Calculations on cotunnite-type SnCl$_{2}$ (Pnma) with r2SCAN+rVV10 yield a net magnetic moment μ of 0.00 μB per atom.
Calculations on CuLaSb$_{2}$ (P4/nmm) with r2SCAN+rVV10 yield an ω$_{p}$ (maximum over directions) of 5.84 eV and a ratio of the second-smallest to the smallest plasma frequency of 3.9.